Calculated properties

zincblende Si0.5Ge0.5; DFT-HSE06; theoretical maximum bandgap in the neighbourhood of the Fermi energy: 1.123 eV; theoretical energy of the lowest unoccupied state relative to the highest occupied state: 1.123 eV; vs experiment: Si0.5Ge0.5 (alloy, amorphous): optical gap 1.43 eV (film, hydrogenated a-Si,Ge:H, about 50 at.% Ge, magnetron sputtered, Tauc plot)
ZnTe (F-43m), Mg substituting for Zn, 1 in 16; HSE06@PBE; theoretical maximum bandgap in the neighbourhood of the Fermi energy: 1.940 eV; theoretical energy of the lowest unoccupied state relative to the highest occupied state: 1.940 eV; vs experiment: undoped ZnTe (F-43m): band gap 2.26 eV (298 K)
GeSc2Te4, sheet; DFT-PBEsol; theoretical maximum bandgap in the neighbourhood of the Fermi energy: 0.738 eV; theoretical energy of the lowest unoccupied state relative to the highest occupied state: 0.738 eV
ordered Mg0.5Zn0.5O (P3m1, trigonal); HSEsol; theoretical maximum bandgap in the neighbourhood of the Fermi energy: 3.131 eV; theoretical energy of the lowest unoccupied state relative to the highest occupied state: 3.131 eV; vs experiment: Mg0.5Zn0.5O (alloy): band gap 4.5 eV (film)
ordered Ge1.5Si1.5N4 (C2, monoclinic); r2SCAN0; theoretical maximum bandgap in the neighbourhood of the Fermi energy: 5.678 eV; theoretical energy of the lowest unoccupied state relative to the highest occupied state: 5.678 eV
ordered Ge0.375Si0.625 (R3m, rhombohedral); DFT-PBE; theoretical maximum bandgap in the neighbourhood of the Fermi energy: 0.594 eV; theoretical energy of the lowest unoccupied state relative to the highest occupied state: 0.594 eV
antifluorite Mg2Ge; r2SCAN0; theoretical maximum bandgap in the neighbourhood of the Fermi energy: 1.359 eV; theoretical energy of the lowest unoccupied state relative to the highest occupied state: 1.359 eV; vs experiment: band gap 0.55 eV (polycrystal, thermal gap, extrapolated to 0 K)
LiCl (R-3m, rhombohedral), S replacing Cl, under +1% of biaxial strain in the (111) plane, 6.25% S; PBE+D3(BJ); theoretical maximum bandgap in the neighbourhood of the Fermi energy: 5.127 eV; theoretical energy of the lowest unoccupied state relative to the highest occupied state: 0.452 eV; vs experiment: undoped LiCl (NaCl structure, Fm-3m): band gap 9.4 eV
Zn5CdTe6 (P1, triclinic), neutral missing Te atom (site 3 of 6), 24-atom cell; DFT (LDA); theoretical maximum bandgap in the neighbourhood of the Fermi energy: 1.062 eV; theoretical energy of the lowest unoccupied state relative to the highest occupied state: 1.062 eV
CdZn5O6 (P3m1), Mg substituting for Zn (site 3 of 5), 5% Mg; PBE0@PBE; theoretical maximum bandgap in the neighbourhood of the Fermi energy: 2.685 eV; theoretical energy of the lowest unoccupied state relative to the highest occupied state: 2.685 eV
Al6SbAs5 (P31m, trigonal), neutral missing As atom (site 1 of 2), 36-atom cell; DFT-PBEsol (remark: doubtful: the moment doesn't fit the electron count, so bands are partly filled on this k-mesh); theoretical maximum bandgap in the neighbourhood of the Fermi energy: 0.374 eV; theoretical energy of the lowest unoccupied state relative to the highest occupied state: 0.000 eV
CaCdC2O6 (R-3), Ga substituting for C, 1 in 8; DFT-PBEsol; theoretical maximum bandgap in the neighbourhood of the Fermi energy: 3.382 eV; theoretical energy of the lowest unoccupied state relative to the highest occupied state: 0.000 eV
ordered W0.25Mo0.75S1.5Se0.5 (P3m1, trigonal); PBE0@PBE; theoretical maximum bandgap in the neighbourhood of the Fermi energy: 1.615 eV; theoretical energy of the lowest unoccupied state relative to the highest occupied state: 1.615 eV
Fe2P-type BaI2; HSE06+D3(BJ); theoretical maximum bandgap in the neighbourhood of the Fermi energy: 4.031 eV; theoretical energy of the lowest unoccupied state relative to the highest occupied state: 4.031 eV
ordered Cs0.5Rb0.5Cl0.75Br0.25 (Pmm2, orthorhombic), under +0.8% of biaxial strain in the (100) plane ({110} on the underlying tetragonal axes); DFT-PBE; theoretical maximum bandgap in the neighbourhood of the Fermi energy: 4.527 eV; theoretical energy of the lowest unoccupied state relative to the highest occupied state: 4.527 eV
ordered MgGe0.5Si0.5O3 (R3, rhombohedral), neutral Si-on-Mg antisite defect (site 2 of 2), 40-atom cell; DFT-PBEsol; theoretical maximum bandgap in the neighbourhood of the Fermi energy: 3.010 eV; theoretical energy of the lowest unoccupied state relative to the highest occupied state: 1.912 eV